Computed values

TiW2NbSe8 in P-6m2, Mo substituting for W, 1 in 8 | r²SCAN+rVV10 | lattice constant a: 3.384 Å | lattice constant c: 25.94 Å | mean distance from the doped site to its 6 nearest neighbours: 2.549 Å | change in volume per atom: 0.023 %